Q: What does LAK on r²SCAN geometries give for an O atom (bonded to 2 In, 1 Ga and 1 Zn; 2.79 Å from the defect) at interstitial H (charge -1; as H on metal; nearest metals In at 1.8 Å, Zn at 2.0 Å, Zn at 2.4 Å, Zn at 2.5 Å and In at 3.2 Å) in low-density a-InGaZnO$_4$ (ρ = 5.24 g/cm³) (remark: such values missed their lab check; a learned potential made the glass; usually not the lowest form at this charge)?
A: The ¹⁷O QCC (C_Q) is 3.81 MHz.